Simulation summary

Calculations on CoTi3Sn2(PO4)6 [P1] with r2SCAN+U and HSE06 yield a static dielectric constant of 12.4. Calculations on LiAlPO5H [P-1, no. 2] with r2SCAN yield a static dielectric constant of 6.9. Calculations on AlCd2AgSe4 [I-42m, no. 121] with r2SCAN and r2SCAN+rVV10 yield a static dielectric constant of 9.3. With r2SCAN, we obtain for Ta2O5 [Pbam, no. 55] a static dielectric constant of 12.7. Experiment gives Ta2O5 (phase not stated) a static permittivity of 25 (298 K, approximate). Calculations on IrCaTeO6 [P-31c, no. 163] with r2SCAN and HSE06 yield a static dielectric constant of 9.9. Calculations on KY(SeO3)2 [Pnma] with r2SCAN yield a static dielectric constant of 8.5. With r2SCAN+U and HSE06, we obtain for Mn4Be3Ge3O12S [P-43n, no. 218] a static dielectric constant of 6.8. With r2SCAN, we obtain for CuYSrSeS2 [Cmcm, no. 63] a static dielectric constant of 14.4. Calculations on NbHfCrO6 [P42nm, no. 102] with r2SCAN+U and HSE06 yield a static dielectric constant of 27.9. With r2SCAN, we obtain for GaZn2AsO6 [C2/c, no. 15] a static dielectric constant of 11.9. Calculations on La2N2Te [C2/c, no. 15] with r2SCAN yield a static dielectric constant of 25.0. Calculations on TlRbF4 [Pbcm, no. 57] with r2SCAN (remark: has imaginary modes) yield a static dielectric constant of 8.7. With r2SCAN, we obtain for LiHSeO3 [P212121, no. 19] a static dielectric constant of 5.5. With r2SCAN and HSE06, we obtain for SrCu(SeO3)2 [C2/c] a static dielectric constant of 7.0. Calculations on gillespite (FeBaSi4O10) with r2SCAN+U and HSE06 yield a static dielectric constant of 6.6. Calculations on half-Heusler CoTiSb with r2SCAN yield a static dielectric constant of 29.4. Calculations on Ti3O5F [P-1, no. 2] with r2SCAN+U and HSE06 yield a static dielectric constant of 42.6. Calculations on BeS [R3m] with r2SCAN yield a static dielectric constant of 7.1. With r2SCAN+U and HSE06, we obtain for GdNiSO7H3 [Pnma, no. 62] a static dielectric constant of 8.1. With r2SCAN, we obtain for Cs2Mg(H2P2O7)2·2H2O [P-1] a static dielectric constant of 5.5. Calculations on double perovskite IrCoLa2O6 with PBEsol+U yield a static dielectric constant of 21.9. With r2SCAN and r2SCAN+rVV10, we obtain for Au2SrSiSe4 [I222, no. 23] a static dielectric constant of 17.2. Calculations on CrVF6 [R-3] with r2SCAN+U and HSE06 yield a static dielectric constant of 5.7. With r2SCAN, we obtain for CaPdSeO6 [P312] a static dielectric constant of 10.4. With r2SCAN, we obtain for ErLiS2 [R-3m, no. 166] a static dielectric constant of 18.0. Calculations on Bi2BaO4 [C2/m, no. 12] with r2SCAN and r2SCAN+rVV10 yield a static dielectric constant of 19.5. With r2SCAN, we obtain for akimotoite (MgSiO3) a static dielectric constant of 9.2. When MgSiO3 (phase not stated) is measured, the static permittivity is 6 (ceramic, at 1 MHz). With r2SCAN+U and HSE06, we obtain for NiNaAsO4 [R-3, no. 148] a static dielectric constant of 9.6. Calculations on IrTi3Sr4O12 [P4/m, no. 83] with r2SCAN+U and HSE06 yield a static dielectric constant of 79.6. With r2SCAN, we obtain for MgBaO2 [Cmcm, no. 63] a static dielectric constant of 16.0. With r2SCAN+rVV10 and HSE06, we obtain for NpBr3 [P63/m, no. 176] a static dielectric constant of 9.7. With r2SCAN+U+rVV10 and HSE06, we obtain for Rb2CoCl4 [Pnma] a static dielectric constant of 7.9.